Simulation summary

compound, symmetry, method, result
C10H13ClN2O4, P21, r2SCAN+rVV10, volume 10 Å³ per atom
Co3SrSi2, P6/mmm, DFT (r2SCAN), "electrons per atom (filled shells, Co 3d) 8.1; band centre from the Fermi level (filled shells, Co 3d) -1.53 eV; electrons per atom (filled shells, Si 3p) 3.1; band centre from the Fermi level (filled shells, Si 3p) -3.77 eV"
IrCo2Zr2, Immm, DFT (r2SCAN), shear modulus 46.0 GPa; Young's modulus 127 GPa; Poisson ratio 0.38; density 10.4 g/cm³; hydrostatic bulk modulus 180 GPa; universal anisotropy index 0.84
WTl4F6, P4/mnc, r2SCAN+U, site moments (W) 1.49 μB
Y4GeSe3, Cmmm, DFT (r2SCAN), volume 24 Å³ per atom
Al3GaAu4Y2, P-4m2, DFT (r2SCAN), reflectance (450 nm) 47 %; reflectance (550 nm) 47 %; reflectance (633 nm) 54 %; reflectance (650 nm) 56 %
CuNpCl6, C2/m, r2SCAN+rVV10, site moments (Cu) -0.56 μB; site moments (Np) 2.81 μB
PdCuSe, C2/m, DFT (r2SCAN), colour CIELAB (L*) 71; colour CIELAB (a*) 0.00; colour CIELAB (b*) -2; colour CIELAB (C*) 2
Al2Co2Ge, P-3m1, DFT (r2SCAN), mean Bader basin volume (Co) 18.4 Å³; mean Bader basin volume (Al) 7.0 Å³; mean Bader basin volume (Ge) 15.3 Å³
Pd2TeO6, P42/mnm, DFT (r2SCAN), formation energy -0.7 eV per atom
Sc2Pt2In3Al, Cm, DFT (r2SCAN), mean Bader charge (Sc) 1.59 e; mean Bader charge (Pt) -2.33 e; mean Bader charge (In) -0.03 e; mean Bader charge (Al) 1.58 e
BaAu4Zn6, P-6m2, DFT (r2SCAN), shear modulus 18.9 GPa; Young's modulus 53.0 GPa; Poisson ratio 0.40; density 10.6 g/cm³; hydrostatic bulk modulus 89.3 GPa; universal anisotropy index 0.24
Sc5FrTe8, C2/m, r2SCAN+rVV10, "electrons per atom (filled shells, Sc 3d) 1.7; band centre from the valence band top (filled shells, Sc 3d) -2.34 eV; electrons per atom (filled shells, Te 5s) 1.8; band centre from the valence band top (filled shells, Te 5s) -10.83 eV; electrons per atom (filled shells, Te 5p) 4.7; band centre from the valence band top (filled shells, Te 5p) -2.39 eV"
GaPd9La2, Cmmm, DFT (r2SCAN), mean Bader basin volume (La) 21.0 Å³; mean Bader basin volume (Pd) 18.2 Å³; mean Bader basin volume (Ga) 14.4 Å³
NpAg2SrBr8, P-1, r2SCAN+U, field gradient Vzz (Ag) -7.01 ×10²¹ V/m²; field gradient's asymmetry (Ag) 0.64; field gradient Vzz (Sr) 4.77 ×10²¹ V/m²; field gradient's asymmetry (Sr) 0.78; quadrupole coupling size (Sr) 35.2 MHz; highest NQR line (Sr) 5.56 MHz
Au3ScLa2Ge4, P-4m2, DFT (r2SCAN), mean interband ε2 from 800 to 2500 nm 28